DFT results

TM gives Ir substituting for Al (4-fold site) in rhombohedral Al4C3 in R-3m (1 in 36) (remark: doubtful: it includes the strain energy of another functional's geometry) a substitution energy E_sub of 4.1 eV.

r2SCAN gives hafnium incorporated on the niobium sublattice (14-fold site) in intermetallic Ta2Nb2W7Mo in P3m1, no. 156 (1 in 6) a substitution energy E_sub of 0.5 eV.

MS0 gives molybdenum incorporated on the tantalum sublattice (site 2 of 2) in SrTa4O11 (strontium tantalum oxide) in P6322, no. 182 (1 in 8) (remark: doubtful: it includes the strain energy of another functional's geometry) a substitution energy E_sub of 3.6 eV.

r²SCAN+SOC gives antimony incorporated on the sulfur sublattice (4-fold site) in TiVS3 (titanium vanadium sulfide) in P21/m, no. 11 (1 in 18) (remark: doubtful: it includes the strain energy of another functional's geometry) a substitution energy E_sub of 2.7 eV.

LDA gives germanium incorporated on the silicon sublattice in Co2AlSi2 (cobalt aluminum silicide) in P-3m1, no. 164 (1 in 18) (remark: doubtful: it includes the strain energy of another functional's geometry) a substitution energy E_sub of 0.7 eV.

HSE06 predicts that palladium incorporated on the platinum sublattice (next to 4 Al, 4 Ni and 4 Pt) in intermetallic Pt4Ni3Al2 in C2/m, no. 12 (1 in 16) has a substitution energy E_sub of 0.1 eV.

r²SCAN+rVV10 gives antimony incorporated on the selenium sublattice in W3Se2Te4 in P-6m2, no. 187 (1 in 8) a substitution energy E_sub of 1.9 eV.

r2SCAN gives Ag substituting for Pt in Sr6RhPt in P-31c (1 in 4) a substitution energy E_sub of 1.7 eV.